DFT results

compound & space group & system & experiment & theory & remark & result \\
\hline
TiNbGa2 & Pmmm, orthorhombic & (110) surface, 11.4 Å film & - & MACE-MPA-0 (machine-learned potential) & - & E_surf 1.52 J m-2 \\
Sn2S3Se & Imm2, orthorhombic & (110) surface, 10.5 Å film & - & PBE+D3(BJ) & - & electron affinity 5.12 eV \\
hcp Ru & P63/mmc & (0001) surface, 6.4 Å film & - & PBEsol & - & electronic density of states near the Fermi level (within about 0.2 eV) 0.910 states/eV per atom \\
B2 MgTl & Pm-3m, cubic & neutral Tl self-interstitial (Tl_i), 32-atom cell & - & r2SCAN & - & electronic density of states near the Fermi level (within about 0.4 eV) 0.358 states/eV per atom \\
Na4SeS5 & Cm, monoclinic & - & - & LDA & - & cell volume per atom 20.0 A^3/atom \\
In4Al3GaSe12 & R3, rhombohedral & neutral In vacancy defect (VIn) (site 3 of 4), 40-atom cell & - & HSE03 & - & theoretical electronic gap between occupied and empty levels 0.165 eV \\
wurtzite InN & - & (10-10) surface, 9.3 Å film & bulk InN (P63mc): band gap 0.7 eV (300 K, direct) & HSEsol & - & theoretical minimum direct band gap 0.982 eV \\
Fe2SeTe & P-6m2, hexagonal & - & - & PBEsol & - & elastic constant C12 56.96 GPa; elastic constant C13 56.61 GPa; elastic constant C33 187.0 GPa; elastic constant C44 36.91 GPa \\
CdCl2-type NiCl2 & - & isolated sheet, 3 layers & - & PBE+D3(BJ) & - & highest spin magnetic moment among all atomic sites 1.473 μB \\
NaTaN2 & R-3m & - & - & HSE06@PBE & - & theoretical minimum direct band gap 3.147 eV \\
CaFCl & P63/mmc, hexagonal & Sc atom occupying a Ca lattice site (ScCa), 1 in 8 & - & r2SCAN+D3(BJ)-ATM & - & cell spin magnetic moment 1 μB; highest spin magnetic moment among all atomic sites 0.520 μB \\
HfZr2CN2 & Immm, orthorhombic & (001) surface, 9.8 Å film & - & vdW-DF-cx & doubtful: it includes the strain energy of another functional's geometry & E_surf 2.85 J m-2 \\
Fe3Ni5 & Amm2, orthorhombic & - & - & PBEsol & - & electronic density of states near the Fermi level (within about 0.4 eV) 1.070 states/eV per atom; spin polarisation in the vicinity of the Fermi level -47.55 %; highest spin magnetic moment among all atomic sites 2.477 μB \\
covellite CuS & - & Br atom occupying a S lattice site (BrS) (4-fold site), 5.56% Br & - & PBE+D3 & - & electronic density of states near the Fermi level (within about 0.4 eV) 0.400 states/eV per atom \\
ScZrTiTaO8 & I-4 & - & - & PBEsol & doubtful & conduction-band effective mass 1.34 mₑ \\
In3P2As & Imm2, orthorhombic & (010) surface, 12.8 Å film & - & HSE06 & - & theoretical band-gap energy 1.42 eV \\